Calculated properties

According to MACE-MPA-0 (machine-learned potential), a neutral Li vacancy (site 1 of 3) in Li5TaO5 (C2/m) (33-atom cell, from the pure elements) has a formation enthalpy of 3.6 eV. At the r2SCAN level, the neutral point defect Au_Pt (next to 12 Pt) in Pt₇Au (Fm-3m) (Au-rich case, periodic cell with 32 atoms) shows a formation enthalpy of 0.3 eV. According to r²SCAN+D3(BJ)-ATM, the neutral point defect Liᵢ in BCT-ZnO (32-atom supercell, elemental reference states) (remark: doubtful: it includes the strain energy of another functional's geometry) has a formation enthalpy of -0.5 eV. According to r2SCAN, the neutral point defect V_C (site 2 of 2) in Ta₂TiC₃ (Immm) (30-atom supercell, elemental reference states) has a formation enthalpy of 0.8 eV. At the PBE level, a neutral O interstitial in RuCo5Al6 (P4/mmm) (24-atom cell, from the pure elements) (remark: doubtful) shows a formation enthalpy of -0.2 eV. At the PBEsol level, the neutral point defect V_Cd in cubic RbCdF₃ (40-atom supercell, elemental reference states) shows a formation enthalpy of 6.5 eV. According to SCAN, the neutral point defect V_N in TiN (P6₃/mmc) (N-rich case, periodic cell with 36 atoms) (remark: doubtful: it includes the strain energy of another functional's geometry) has a formation enthalpy of 2.9 eV. According to r2SCAN, the neutral point defect V_Nb in TiNbC₂ (R-3m) (28-atom supercell, elemental reference states) has a formation enthalpy of 6.2 eV. At the revTPSS level, the neutral point defect V_N (next to 5 Ta) in ordered Ta₀.₅Nb₀.₅N (Pm) (24-atom supercell, elemental reference states) (remark: doubtful: it includes the strain energy of another functional's geometry) shows a formation enthalpy of 3.4 eV. At the revTPSS level, the neutral point defect V_C (next to 6 Hf) in Hf₃ZrC₃N (Pmmm) (32-atom supercell, elemental reference states) (remark: doubtful: it includes the strain energy of another functional's geometry) shows a formation enthalpy of 2.1 eV. According to PBE, the neutral point defect V_Se in a sheet of GeSSe (36-atom supercell, elemental reference states) (remark: doubtful) has a formation enthalpy of -0.2 eV. According to PBEsol, the neutral point defect V_In in MgInAlO₄ (Imma) (28-atom supercell, elemental reference states) has a formation enthalpy of 8.1 eV. According to PET-OMat-S (machine-learned potential), the neutral point defect V_Na (14-fold site) in NaPt₃B (P6/mmm) (30-atom supercell, elemental reference states) has a formation enthalpy of 1.5 eV. According to PET-OMat-S (machine-learned potential), the neutral point defect V_Ga (site 2 of 6) in Ga₆PAs₃Sb₂ (P3m1) (36-atom supercell, elemental reference states) has a formation enthalpy of 1.4 eV. According to PBEsol, the neutral point defect Alᵢ in ordered AlP₀.₇₅As₀.₂₅ (R3m) (48-atom supercell, elemental reference states) has a formation enthalpy of 3.5 eV. At the PW91 level, the neutral point defect V_Li (10-fold site) in Li₂ZnSi₃ (Cm) (24-atom supercell, elemental reference states) (remark: doubtful: it includes the strain energy of another functional's geometry) shows a formation enthalpy of 0.8 eV. At the AM05 level, the neutral point defect Si_Ge in ordered Si₀.₅Ge₀.₂₅Sn₀.₂₅ (P-4m2) (32-atom supercell, elemental reference states) (remark: doubtful: it includes the strain energy of another functional's geometry) shows a formation enthalpy of 0.1 eV. At the WC level, a neutral In-on-Ga antisite in ScIn2GaN4 (P3m1) (32-atom cell, from the pure elements) (remark: doubtful: it includes the strain energy of another functional's geometry) shows a formation enthalpy of 0.8 eV. At the PBEsol level, the neutral point defect Al_Sc (site 1 of 2) in ordered Sc₀.₆Al₀.₄N (C2/m) (30-atom supercell, elemental reference states) shows a formation enthalpy of 1.6 eV. At the PBE level, a neutral O vacancy in rutile SnO2 (P42/mnm) (24-atom cell, Sn-rich) shows a formation enthalpy of 1.4 eV. At the r²SCAN+D3(BJ) level, the neutral point defect Xeᵢ in BeBr₂ (Ibam) (Be-rich case, periodic cell with 30 atoms) shows a formation enthalpy of 2.2 eV. According to rVV10, the neutral point defect Hᵢ in PtPdSe₄ (P2/m) (24-atom supercell, elemental reference states) has a formation enthalpy of 0.7 eV. At the SevenNet-0+D3(BJ) (machine-learned potential) level, the neutral point defect Hᵢ in LiBO₂ (I-42d) (32-atom supercell, elemental reference states) shows a formation enthalpy of 2.9 eV. At the r²SCAN+rVV10 level, a neutral Te vacancy (next to 3 Sb) in GeSb2Te4 (R3m) (28-atom cell, from the pure elements) shows a formation enthalpy of 1.6 eV.